PBEsol predicts that an aluminum dopant on a zinc site (14-fold site) in Zn$_5$NiPd [P4/mmm, tetragonal] (1 of 20 replaced) has a unit cell dimension a of 3.999 Å, a unit-cell parameter c of 6.139 Å, an average distance from the dopant site to its 14 nearest neighbors of 2.764 Å and a lattice volume change on a per-atom basis of 0.357 %.
r²SCAN predicts that a gallium dopant on an indium site (next to 1 As and 3 Sb) in ordered In$_{0.75}$Al$_{0.25}$As$_{0.5}$Sb$_{0.5}$ [R3m, rhombohedral] (1 of 12 replaced) has a unit cell dimension a of 4.384 Å, a unit-cell parameter c of 43.14 Å, an average distance from the dopant site to its 4 nearest neighbors of 2.594 Å and a lattice volume change on a per-atom basis of -1.341 %.